{"formula": "Mn4PtPdNi2", "sg": "Cmmm", "case": "at 10 GPa", "xc": "SCAN+rVV10", "electronic density of states near the Fermi level (within about 0.2 eV) [states/eV per atom]": 0.580, "spin polarisation near the Fermi level [%]": 9.34, "largest local spin magnetic moment μ_spin [μ_B]": 3.563}
{"formula": "AuAgBr₅", "sg": "C2/m", "case": "-0.8% biaxial strain parallel to (100)", "xc": "EV93", "electronic density of states near the Fermi level (within about 0.2 eV) [states/eV per atom]": 0.277}
{"formula": "Mn₂ZnC", "sg": "R3̄m", "xc": "r2SCAN", "electronic density of states near the Fermi level (within about 0.2 eV) [states/eV per atom]": 0.461, "⟨vF⟩ [10⁵ m/s]": 3.428, "spin polarisation near the Fermi level [%]": -38.24, "largest local spin magnetic moment μ_spin [μ_B]": 2.748}
{"formula": "Ti₄NbMoNi₂", "sg": "P4/mmm", "xc": "r2SCAN", "electronic density of states near the Fermi level (within about 0.2 eV) [states/eV per atom]": 0.956, "shear modulus (VRH average) [GPa]": 49.95, "E_VRH [GPa]": 135.7, "single-crystal elastic constant C11 [GPa]": 248.0, "single-crystal elastic constant C12 [GPa]": 131.7, "single-crystal elastic constant C13 [GPa]": 109.1}